Calculations on CuPt-ordered In0.5Ga0.5P (#160) with r2SCANh yield a total magnetic moment per atom of 0.00 μ_B/atom.
Calculations on the (2 1 0) surface plane of AlWTi2 (#225) with DFT (r2SCAN) yield a specific surface energy of 2.53 J m-2.
With DFT (r2SCAN), we obtain for Tl2O (thallous oxide) (#71) a total magnetic moment per atom of 0.00 μ_B/atom.
With RPBE, we obtain for the (0001) surface of CoMn2V3O8 (R-3m) (remark: relaxed again into space group C2) an oxygen adsorption energy calculated with the RPBE functional of 0.59 eV, an energy of adsorption of CO (GGA-RPBE) of -1.80 eV and a RPBE ΔΔE_ads (O − CO) of 2.38 eV.
Calculations on GaIr2 (#10) (ISPIN = 1) with DFT (r2SCAN) yield a mass density of 17.84 g/cm^3, an energy of cohesion of 5.95 eV/atom and a DOS at the Fermi level of 0.51 per eV per atom.
With r2SCAN+rVV10, we obtain for the (1 0 2) surface plane of BeHgTe2 (#122) a specific surface energy of 0.39 J m-2.
Calculations on CsAsS6 (Pmn21) with r2SCAN+rVV10 yield a formation energy with respect to competing phases of 31 meV atom⁻¹.
With OFR2, we obtain for ZnRh2Co (#225) a max. atomic moment of 2.32 μB, a spontaneous magnetization of 0.84 T, an absolute spin polarisation at the Fermi level of 83 % and an energy of the lowest non-ferromagnetic order relative to the ferromagnetic state of 136 meV per magnetic atom.